Formula; Symmetry; System; Method; Remark; Result
Cd3MgSe2Te2; P3m1, trigonal; -; r2SCANh; -; computed Eg^dir 1.492 eV
C8H4As2; P21/c; at 3 GPa; HSE06+D3(BJ); doubtful; computed Eg^dir 1.274 eV
In5Ga3Se7S; P3m1; -; r2SCAN+D3(BJ); -; computed Eg^dir 0.885 eV
In2Ga2N3As; Pm; -; r²SCAN; doubtful: a label or description may not fit the structure that was computed; "lattice parameter along the a axis 6.249 Å; c lattice constant 7.110 Å"
Cu4WTi5; P4/mmm, tetragonal; -; GGA-PBEsol; -; "near-Fermi-level density of states (DOS, window half-width ≈ 0.2 eV) 1.020 states/eV per atom; degree of spin polarisation around EF 0.67 %; maximum local spin moment 0.592 Bohr magnetons"
Ni2PtCoSi4; I4mm, tetragonal; -2.4% equibiaxial strain in (001); optB88-vdW; -; near-Fermi-level density of states (DOS, window half-width ≈ 0.2 eV) 0.361 states/eV per atom
NbMo6; R-3m; -1.2% biaxial strain in the (0001) plane; GGA-PBEsol; -; "near-Fermi-level density of states (DOS, window half-width ≈ 0.2 eV) 0.511 states/eV per atom; strain energy 5.798 meV/atom; mean in-plane stress σ∥ (positive = tensile) -4.862 GPa"
C10H14N4O3; P-1, triclinic; -; HSE06+D3(BJ); -; computed band gap Eg 3.57 eV
W2CoAg4Cu; P4/mmm; on the lattice of W2CoPt4Cu; PBEsol+DMFT; -; "long-time d-shell moment in the paramagnet (maximum over sites) 1.152 Bohr magnetons; maximum equal-time d-shell moment 1.717 Bohr magnetons; quasi-particle mass in units of the bare band mass 1.416"
LuCa3NP2; Immm, orthorhombic; -; r2SCAN+rVV10; -; hole effective mass (harmonic mean over directions) 0.264 m_0
ReTa2S4Se2; P3m1, trigonal; -; DFT-LDA; -; "near-Fermi-level density of states (DOS, window half-width ≈ 0.2 eV) 0.756 states/eV per atom; degree of spin polarisation around EF 2.95 %; maximum local spin moment 0.260 Bohr magnetons"
ScSrS2; Imma, orthorhombic; P-1-type ordering; GGA-PBEsol; -; formation enthalpy -1.97 eV/atom
IrTi; Pm-3m, cubic; -; HSE; -; "near-Fermi-level density of states (DOS, window half-width ≈ 0.2 eV) 0.771 states/eV per atom; average Fermi velocity 7.246 10⁵ m/s"
Mg2LaAs2; P-3m1; +1.5% biaxial strain in the (0001) plane; revTPSS; -; computed band gap Eg 0.00 eV
Mn6S4SeTe; Cm, monoclinic; uniaxially strained by +0.5% along [001]; r²SCAN; not the ground state; atomic volume 24.5 Å³ per atom
C20H16Br2; P-1, triclinic; P = 1.5 GPa; r2SCAN+D3(BJ)+SOC; doubtful; hole effective mass (harmonic mean over directions) 3.117 m_0